Computed values

Within DFT (r2SCAN), Hf2TiRh5 (Pbam, No. 55) is found to have a magnitude of e²qQ/h at the Ti site of 15.5 MHz and a highest pure quadrupole resonance frequency of titanium of 3.15 MHz.
Within r2SCAN+rVV10, BaSc2P2 (I4/mmm, No. 139) is found to have a magnitude of e²qQ/h at the Sc site of 9.89 MHz, a highest pure quadrupole resonance frequency of scandium of 2.12 MHz, a principal component of the electric field gradient at the phosphorus site of 1.31 ×10²¹ V/m² and a phosphorus electric field gradient (EFG) asymmetry parameter of 0.00.
Within r2SCAN+rVV10, BaHfSe2S (P4/mmm, No. 123) is found to have a magnitude of e²qQ/h at the Hf site of 1176 MHz, a highest pure quadrupole resonance frequency of hafnium of 252 MHz, a principal component of the electric field gradient at the selenium site of 4.24 ×10²¹ V/m², a selenium electric field gradient (EFG) asymmetry parameter of 0.88, a principal component of the electric field gradient at the sulfur site of 0.47 ×10²¹ V/m² and a sulfur electric field gradient (EFG) asymmetry parameter of 0.00.
Within DFT (r2SCAN), Na2Cu2PuSe4 (C2/m) is found to have a magnitude of e²qQ/h at the Cu site of 6.09 MHz and a highest pure quadrupole resonance frequency of copper of 3.27 MHz.
ordered Cs0.5K1.5S (P-4m2, No. 115) was studied in r2SCAN+rVV10, where its magnitude of e²qQ/h at the S site equals 3.00 MHz and its highest pure quadrupole resonance frequency of sulfur equals 1.73 MHz.
C13H18N2OS (Cc, No. 9) was studied in r2SCAN+rVV10, where its magnitude of e²qQ/h at the S site equals 35.8 MHz and its highest pure quadrupole resonance frequency of sulfur equals 19.0 MHz.
Within DFT (r2SCAN), SrBiPtO6 (P312) is found to have a magnitude of e²qQ/h at the Bi site of 217 MHz, a highest pure quadrupole resonance frequency of bismuth of 36.1 MHz, a principal component of the electric field gradient at the oxygen site of -10.6 ×10²¹ V/m², an oxygen electric field gradient (EFG) asymmetry parameter of 0.77, a magnitude of e²qQ/h at the O site of 6.53 MHz and a highest pure quadrupole resonance frequency of oxygen of 1.79 MHz.
Within r2SCAN+rVV10, K2MnHf3S8 (R3m) is found to have a magnitude of e²qQ/h at the Hf site of 529 MHz and a highest pure quadrupole resonance frequency of hafnium of 113 MHz.